According to ωB97X-D3(BJ), gaseous CoCp(CNMe)⁻ (doublet, anion of: (cyclopentadienyl)(methyl isocyanide)cobalt) has a shortest Co–C bond length (central atom to ligand) of 1.775 angstrom, a maximum centre-to-ligand Co–C distance of 2.387 angstrom and a ∠C–Co–Cp of 160 degrees.
According to ωB97X-D3(BJ), gaseous Co(MeCp)(CO)⁺ (quartet, cation of: carbonyl(methylcyclopentadienyl)cobalt) (remark: a ground state's spin is unsure) has a shortest Co–C bond length (central atom to ligand) of 1.993 angstrom, a maximum centre-to-ligand Co–C distance of 2.232 angstrom and a C-Co-MeCp angle of 140 degrees.